Calculated properties

When Be3HgSe4 (space group P-43m) is calculated with PET-OMat-S (machine-learned potential), the energy of mixing from HgSe and BeSe in the F-43m structure is 96.12 meV/atom.